Relaxed structures from a DFT study of Ge on Ga's site next to Mg on Ga's site in Ga2O3 (C2/m); on the Ga site with 4 O at a mean 1.84 Å and the Ga site with 6 O at a mean 2.00 Å

They can include metastable forms, forms that only their symmetry keeps from distorting, and reference structures, such as a clean host or a free molecule. Many lattices were held, and may come from another functional. Learned potentials proposed many of the starting structures, and made any amorphous part.

A supercell with the defect (66 Ga, 1 Ge, 1 Mg and 102 O atoms, charge +1, net moment 1 μB), relaxed in HSE06:
170
Lattice="-3.3507 -4.5598 -11.2842 -1.3888 -12.1593 5.641 -10.8679 6.0797 -5.6454" pbc="T T T"
Ga -13.516 1.523 -15.266
O -13.074 -4.562 -13.484
O -13.057 -1.521 -13.489
O -13.066 1.522 -13.49
Ga -10.168 0.004 -12.951
Ga -10.17 -3.03 -12.948
O -9.179 -1.515 -12.656
O -9.184 -4.555 -12.648
Ga -13.43 -6.086 -12.318
Ga -13.406 -3.042 -12.334
Ga -13.397 -0.001 -12.336
O -5.381 -4.564 -11.662
O -11.51 -3.028 -11.65
O -11.549 -6.01 -11.638
O -11.509 0.007 -11.65
O -13.66 -7.591 -10.976
O -7.399 -6.074 -10.935
O -13.582 -4.548 -10.906
O -7.443 -3.045 -10.923
O -13.565 -1.518 -10.925
Mg -11.752 -7.616 -10.29
Ga -11.68 -4.549 -10.265
Ga -11.686 -10.628 -10.236
Ga -5.518 -6.074 -10.237
Ga -5.561 -3.041 -10.238
Ga -11.677 -1.516 -10.247
Ga -11.679 1.508 -10.237
O -9.664 -7.594 -10.11
O -3.629 -6.084 -9.907
O -9.76 -4.562 -9.907
O -9.767 -1.512 -9.909
O -9.769 1.523 -9.901
Ga -8.72 -9.171 -9.645
Ga -8.705 -6.028 -9.643
Ga -8.783 -3.028 -9.625
Ga -8.778 0.005 -9.615
O -12.004 -12.168 -9.083
O -12.013 -9.164 -9.064
O -5.897 -7.595 -9.083
O -5.909 -4.566 -9.076
O -12.006 -3.041 -9.087
O -5.917 -1.525 -9.075
O -12.025 -0.004 -9.076
O -12.027 3.025 -9.07
O -12.013 -6.031 -8.999
O -8.328 -12.151 -7.851
O -8.387 -9.082 -7.861
O -8.366 -6.088 -7.856
O -8.356 -3.059 -7.838
O -8.322 -0.01 -7.84
Ga -5.444 -13.672 -7.296
Ga -5.448 -10.627 -7.307
Ga -11.595 -9.142 -7.321
Ga -5.424 -7.593 -7.311
Ge -11.573 -6.066 -7.325
Ga -5.422 -4.558 -7.308
Ga -11.591 -3.032 -7.315
Ga -5.451 -1.523 -7.306
Ga -11.554 -0.011 -7.306
Ga -11.534 3.028 -7.305
O -10.623 -7.536 -7.083
O -4.47 -12.145 -7.027
O -10.578 -10.631 -6.989
O -4.451 -9.115 -7.015
O -4.44 -6.076 -7.016
O -10.619 -4.611 -7.018
O -4.452 -3.034 -6.997
O -10.579 -1.541 -7.01
O -10.564 1.503 -7.011
O -10.572 4.558 -7.035
Ga -8.662 -13.676 -6.696
Ga -8.676 -10.637 -6.69
Ga -8.645 -7.589 -6.666
Ga -8.64 -4.561 -6.67
Ga -2.536 -3.038 -6.702
Ga -8.669 -1.523 -6.68
Ga -8.656 1.518 -6.686
O -12.853 -6.083 -6.098
O -6.785 -13.675 -6.002
O -6.798 -10.612 -6.018
O -12.904 -9.108 -6.002
O -6.772 -7.586 -6.015
O -6.767 -4.569 -6.005
O -6.78 -1.537 -5.994
O -6.778 1.511 -6.005
O -8.834 -12.151 -5.278
O -8.846 -9.086 -5.297
O -8.836 -6.071 -5.287
O -2.696 -4.552 -5.277
O -8.835 -3.062 -5.276
O -2.683 -1.5 -5.286
O -8.823 -0.022 -5.265
O -8.826 3.031 -5.282
Ga -6.961 -12.157 -4.59
Ga -6.943 -9.114 -4.598
Ga -13.069 -7.635 -4.584
Ga -6.921 -6.079 -4.587
Ga -6.935 -3.037 -4.595
Ga -6.937 -0.002 -4.586
Ga -6.935 3.039 -4.6
O -5.051 -15.211 -4.262
O -5.061 -12.148 -4.263
O -5.04 -9.111 -4.27
O -11.155 -7.601 -4.318
O -5.018 -6.082 -4.272
O -11.164 -4.556 -4.298
O -11.165 -1.519 -4.275
O -5.024 -0.005 -4.277
O -11.147 1.52 -4.269
O -5.029 -3.04 -4.241
Ga -4.073 -13.679 -4.005
Ga -4.061 -10.636 -3.984
Ga -10.17 -9.118 -3.978
Ga -4.034 -7.604 -3.985
Ga -10.184 -6.078 -3.98
Ga -4.035 -4.562 -3.987
Ga -10.178 -3.037 -3.974
Ga -4.036 -1.52 -3.993
Ga -10.168 -0.005 -3.972
Ga -10.153 3.037 -3.978
O -7.308 -10.628 -3.443
O -7.285 -7.591 -3.441
O -7.244 -4.547 -3.424
O -7.25 -1.537 -3.41
O -7.275 1.515 -3.436
O -3.601 -13.676 -2.223
O -3.594 -10.641 -2.21
O -9.715 -9.118 -2.209
O -3.571 -7.607 -2.212
O -9.731 -6.081 -2.219
O -3.626 -4.545 -2.2
O -9.703 -3.035 -2.214
O -3.621 -1.538 -2.206
O -3.573 1.518 -2.214
Ga -6.841 -10.637 -1.671
Ga -6.826 -7.608 -1.662
Ga -6.869 -4.604 -1.639
Ga -6.877 -1.478 -1.627
O -5.859 -12.16 -1.378
O -5.837 -9.128 -1.379
O -5.828 -6.089 -1.377
O -11.98 -4.56 -1.407
Ga -3.957 -12.162 -1.075
Ga -3.929 -9.122 -1.054
Ga -3.916 -6.091 -1.058
O -5.906 -3.039 -1.127
Ga -3.917 0.007 -1.058
Ga -10.049 -7.594 -1.046
Ga -10.07 -4.553 -1.043
Ga -3.866 -3.042 -1.03
O -2.039 -9.132 -0.363
O -8.162 -7.613 -0.367
O -2.03 -6.084 -0.37
O -8.2 -4.629 -0.391
O -2.008 -3.044 -0.365
O -4.069 -10.668 0.356
O -4.086 -7.608 0.356
O -10.235 -6.095 0.356
O -4.053 -4.565 0.351
Ga -2.173 -4.559 1.049
Ga -2.206 -10.609 1.068
Ga -2.206 -7.587 1.052
O -6.407 -9.134 1.361
O -6.398 -6.087 1.357
Ga -5.421 -10.649 1.652
Ga -5.428 -7.615 1.657
O -2.522 -12.168 2.17
O -2.558 -9.106 2.21
O -2.563 -6.065 2.203
Ga -2.083 -12.163 3.963
